First-principles data

A neutral Zn vacancy in AuAgZn2 [Fm-3m] (32-atom cell) was studied in GGA-PBEsol, where its density of states within about 0.4 eV of the Fermi level equals 0.258 states/eV per atom.

An ultrathin sheet of CoPI [No. 29] (2L) was studied in LDA, where its work function equals 5.09 eV.

a (11-20)-oriented Zn3SSeTe surface [P3m1, no. 156] (6.1 Å film) was studied in PET-OMAD-S+D3(BJ) (machine-learned potential), where its surface energy equals 0.62 J/m2.

Within GGA-PBE, a (010)-oriented surface of IrPtSi<sub>2</sub> [No. 11] (3.6 Å slab) is found to have a density of states within about 0.2 eV of the Fermi level of 0.527 states/eV per atom.

A scandium atom occupying an yttrium lattice site (ScY) in YAg<sub>2</sub> [No. 139] (1 out of 9) was studied in LDA, where its substitution energy equals 0.13 eV.

AgP<sub>2</sub>VSe<sub>6</sub> [No. 5] was studied in PBE+D3(BJ), where its density of states within about 0.2 eV of the Fermi level equals 0.474 states/eV per atom, its spin polarisation near the Fermi level equals 99.81 % and its largest spin moment on one atom equals 1.902 μB.

HfZr<sub>3</sub>O<sub>8</sub> [No. 121] was studied in HSE06@PBE, where its theoretical band gap equals 6.20 eV.

Within SCAN, an ultrathin sheet of InGaSeTe (remark: doubtful) is found to have an ionization potential of 5.27 eV.

In experiments on Na3Sb (P63/mmc), the ionisation energy is 3.1 eV (film, effective photoemission threshold of photocathode). The (0001) surface of hexagonal Na3Sb [P63/mmc] (9.5 Å film) was studied in r²SCAN, where its ionization potential equals 2.91 eV.

A (100)-oriented surface of CrPAs [No. 12] (14.6 Å slab) was studied in GGA-PBE (remark: doubtful: it includes the strain energy of another functional's geometry), where its surface energy equals 1.22 J/m2.

Within GGA-PBE, a (11-20)-oriented surface of YAlInN<sub>3</sub> [No. 156] (6.5 Å slab) is found to have an electron affinity of 3.57 eV.

ZrSc<sub>3</sub>InGa [No. 156] was studied in GGA-PBE, where its formation energy equals -0.39 eV/atom.

A nitrogen atom occupying an oxygen lattice site (NO) (6-fold site) in KNbO<sub>3</sub> [No. 99] (1 out of 24) was studied in GGA-PBE, where its theoretical widest gap near the Fermi level equals 1.238 eV and its theoretical gap between filled and empty levels equals 0.000 eV.

A (110)-oriented surface of chalcopyrite MgGeAs<sub>2</sub> (6.3 Å slab) was studied in HSE, where its ionization potential equals 5.55 eV.

Within r²SCAN, a (100)-oriented surface of NiCu<sub>4</sub> [No. 12] (10.7 Å slab) is found to have a work function of 4.64 eV.

Within GGA-PBEsol, Sc<sub>2</sub>AlN<sub>3</sub> [No. 71] is found to have a lattice constant a of 3.061 Å, a lattice constant b of 4.419 Å, a lattice constant c of 9.158 Å, a density of 4.261 g/cm³, a mean distance to the nearest neighbour of 2.126 Å and a mean distance from Al to its 6 nearest neighbours of 2.131 Å.